Calculated properties

With r²SCAN, we obtain for interstitial B at the coincidence interface of B20 CoSi(001) with Ti-terminated TiN(111) (one solute atom per 1.15 nm², matched at 6:15 surface cells, rotated by 0°, TiN strained by 1.5% and -2.4%) (remark: not checked against measurements; an idealized interface, with no sites tried inside the TiN; the host has moments that may be an artifact; the interface was relaxed in a higher electronic state; the conductor would break within itself first) an E_seg,FS (interstitial site in bulk CoSi, solute on the CoSi fracture surface, negative if favourable) of -2.08 eV.